Calculated properties

cadmium mercury selenide (Cd₂HgSe₃) (Cc) by r²SCAN → mean atomic volume 29.1 Å3/atom